Computed values

With r²SCAN, we obtain for V5W4Pd in P4/mmm a theoretical E_gap with SO coupling of 0.00 eV. With r²SCAN+U, we obtain for ZnMnIn2F6 in Fm-3m a volume per atom of 15 A^3/atom. With r²SCAN, we obtain for CaPdP in P-6m2 an imaginary part of the interband dielectric function at 0.5 eV of 4.4, an imaginary part of the interband dielectric function at 0.75 eV of 8.4, an imaginary part of the interband dielectric function at 1 eV of 20, an imaginary part of the interband dielectric function at 1.25 eV of 5.2, an imaginary part of the interband dielectric function at 1.5 eV of 3.8 and an imaginary part of the interband dielectric function at 2 eV of 9.8. With r²SCAN+rVV10, we obtain for ordered RbLiPSe3 in C2/m a principal component of the electric field gradient at the rubidium site of 3.54 ×10²¹ V/m², an EFG asymmetry (Rb) of 0.32, a magnitude of the Rb quadrupole coupling constant of 11.4 MHz, a highest nuclear quadrupole resonance frequency of rubidium of 5.82 MHz, a principal component of the electric field gradient at the lithium site of 0.154 ×10²¹ V/m² and an EFG asymmetry (Li) of 0.77. Calculations on Pr2MoC2 in P42/mnm with r²SCAN yield a second-order elastic constant C11 of 230 GPa, a second-order elastic constant C12 of 73.9 GPa, a second-order elastic constant C13 of 86.7 GPa, a second-order elastic constant C33 of 175 GPa, a second-order elastic constant C44 of 62.1 GPa and a second-order elastic constant C66 of 76.7 GPa. Calculations on SrRhCuZn in R3m with r²SCAN yield a 400–700 nm absorption cross section per volume of a sphere in water in the small-particle limit of 21 μm²/μm³ and a 700–1350 nm absorption cross section per volume of a sphere in water in the small-particle limit of 7.3 μm²/μm³. Calculations on In3CrCl6 in R-3c with r²SCAN+U+rVV10 shifted to the HSE06 gap yield a refractive index for 589 nm light polarised normal to the c axis of 2.51 and a refractive index along the c axis at 589 nm of 2.45. Calculations on LaAu5Ga3 in Cmcm with r²SCAN yield a maximum ρλ over the transport axes of 28.1 ×10⁻¹⁶ Ω m². Calculations on ordered Mg0.5Zn0.5Te in Pmn21 with r²SCAN+rVV10 yield a second-order elastic constant C44 of 24.6 GPa, a second-order elastic constant C55 of 24.1 GPa and a second-order elastic constant C66 of 10.8 GPa. With r²SCAN+rVV10, we obtain for K3NpSe4 in P2/c a ΔHf of -1.4 eV atom⁻¹. With r²SCAN, we obtain for Sr5Al2Sn7 in C2/m a theoretical band gap of 0.0 eV. With r²SCAN shifted to the HSE06 gap, we obtain for CaC2 in Immm a lowest photon energy with direct absorption coefficient α_dir ≥ 1 μm⁻¹ of 4.06 eV, a theoretical onset energy in excess of the band gap Eg of 0.27 eV, a lowest photon energy with direct absorption coefficient α_dir ≥ 10 μm⁻¹ of 4.81 eV, a coefficient of direct absorption for 589 nm light of 0.00 per μm and an ideal solar conversion efficiency of a 0.5 micron thick PV cell without phonon-assisted absorption of 0.0 %. Calculations on Tl3PuS3 in P21/m with r²SCAN+rVV10 yield an average Bader volume of Tl of 34.0 Å^3, an average Bader volume of Pu of 20.3 Å^3 and an average Bader volume of S of 27.3 Å^3. Calculations on ZrPd2Cd in Fm-3m with r²SCAN yield a Drude plasma energy ħΩ_p of 5.20 eV, a r.m.s. Fermi speed of 5.43 ×10⁵ m/s and a ρλ of 10.2 ×10⁻¹⁶ Ω m². With r²SCAN, we obtain for HfRh6Al5 in Cmmm a volume per atom of 14 A^3/atom. Calculations on Ba2MgBr6 in P21/c with r²SCAN+rVV10 yield a principal component of the electric field gradient at the barium site of -3.40 ×10²¹ V/m², an EFG asymmetry (Ba) of 0.94, a magnitude of the Ba quadrupole coupling constant of 19.4 MHz, a highest nuclear quadrupole resonance frequency of barium of 11.0 MHz, a principal component of the electric field gradient at the magnesium site of 0.66 ×10²¹ V/m² and an EFG asymmetry (Mg) of 0.91. With r²SCAN shifted to the HSE06 gap, we obtain for Na4TmSc3Se8 in R-3m (remark: 4f levels left out) a theoretical onset energy in excess of the band gap Eg of 0.71 eV, a lowest photon energy with direct absorption coefficient α_dir ≥ 10 μm⁻¹ of 3.15 eV, a coefficient of direct absorption for 589 nm light of 0.00 per μm and an ideal solar conversion efficiency of a 0.5 micron thick PV cell without phonon-assisted absorption of 6.3 %. Calculations on Y6RhAu5 in Immm with r²SCAN yield an occupation n_4d per Y atom of 2.1, a centre of gravity of the occupied Y 4d states with respect to the Fermi energy of -2.57 eV, an occupation n_4d per Rh atom of 8.5, a centre of gravity of the occupied Rh 4d states with respect to the Fermi energy of -2.24 eV, an occupation n_5d per Au atom of 9.6 and a centre of gravity of the occupied Au 5d states with respect to the Fermi energy of -5.08 eV. Calculations on KSc2InS4 in P-6m2 with r²SCAN yield a valence-band separation Ev1 − Ev2 of 0.68 eV. With r²SCAN+rVV10, we obtain for Rb2PuBr4 in C2/m a dNN(Pu–Br) of 2.97 Å and a dNN(Rb–Br) of 3.41 Å. With r²SCAN, we obtain for Pt4Cu5Ge in P-1 a ΔHf of -0.2 eV atom⁻¹. Calculations on Sr4Au9Al13 in P-6m2 with r²SCAN yield a dNN(Au–Al) of 2.56 Å and a dNN(Sr–Au) of 3.25 Å. Calculations on Cr2ZrO7 in Pnnm with r²SCAN+U yield a m(Cr) of 0.81 Bohr magnetons and a m(Zr) of 0.03 Bohr magnetons. Calculations on Sc3Ir2Zn in Cmmm with r²SCAN yield a volume per atom of 17 A^3/atom. With r²SCAN, we obtain for Sc6SbSe5 in C2/m a second-order elastic constant C46 of 26.6 GPa. Calculations on Ta6RuRh in I4/mmm with r²SCAN yield a maximum ρλ over the transport axes of 19.3 ×10⁻¹⁶ Ω m². Calculations on LaMg2InGe in I4mm with r²SCAN yield a CIELAB lightness L* of 77, a CIE a* of 1, a CIELAB b* (+ yellow, − blue) of 1 and a C*ab of 1. With r²SCAN, we obtain for YNiRu2C in P4/mmm a density of electronic states at εF of 0.32 per eV per atom. With r²SCAN, we obtain for CaIrPtGe2 in I-4m2 a principal component of the electric field gradient at the calcium site of -1.19 ×10²¹ V/m², an EFG asymmetry (Ca) of 0.00, a magnitude of the Ca quadrupole coupling constant of 1.18 MHz, a highest nuclear quadrupole resonance frequency of calcium of 0.252 MHz, a principal component of the electric field gradient at the germanium site of -3.35 ×10²¹ V/m² and an EFG asymmetry (Ge) of 0.28. Calculations on BaLaAu3 in Cmcm with r²SCAN yield a CIELAB lightness L* of 73, a CIE a* of 2, a CIELAB b* (+ yellow, − blue) of 4 and a C*ab of 4. With r²SCAN+U, we obtain for SrLa2Co3O9 in P-1 a magnitude of the La quadrupole coupling constant of 6.55 MHz and a highest nuclear quadrupole resonance frequency of lanthanum of 1.39 MHz. With r²SCAN, we obtain for Ni2RhGa3 in P4/mmm a principal component of the electric field gradient at the nickel site of -1.19 ×10²¹ V/m², an EFG asymmetry (Ni) of 0.00, a magnitude of the Ni quadrupole coupling constant of 4.66 MHz, a highest nuclear quadrupole resonance frequency of nickel of 2.33 MHz, a principal component of the electric field gradient at the rhodium site of 2.69 ×10²¹ V/m² and an EFG asymmetry (Rh) of 0.00.